First-principles data

Crystal; Symmetry; Method; Volume [Å³/atom]
orthorhombic Ba7Te5Se; Cmcm, #63; r2SCAN+rVV10; 43.3
Sc2MgPd; P4/mmm; r2SCAN; 19.8
monoclinic Ag2Br2Cl; C2/c, #15; r2SCAN+rVV10; 24.3
orthorhombic GaSeI; Pca2_1, #29; r2SCAN+rVV10; 31.9
monoclinic In3PdMg; P2_1/c, #14; r2SCAN; 21.1
Sr2Pd4Ga3Ge; P-4m2; r2SCAN; 19.9
monoclinic C8H12Cl4N4Sn; P2_1/c, #14; r2SCAN+rVV10; 11.5
monoclinic PuAgS2; P2_1/m, #11; r2SCAN; 24.8